- Si in Fd-3m, in compression along [100], other stresses relaxed: RPBE compressive true stress σ_true at 0.8% compressive strain 0.97 GPa, compressive true stress σ_true at 2% compressive strain 2.39 GPa, compressive true stress σ_true at 4% compressive strain 4.63 GPa, compressive true stress σ_true at 6% compressive strain 6.65 GPa, compressive true stress σ_true at 8% compressive strain 8.32 GPa, compressive true stress σ_true at 10% compressive strain 9.58 GPa
- monoclinic P21/c HfO2 doped with 6.25% Ce on the cation sites, relaxed lattice parameters and positions (zero stress), one Hf30Ce2O64 SQS, no configurational averaging: LDA (remark: not checked against measurements) calculated band gap (counting any defect levels) 2.24 eV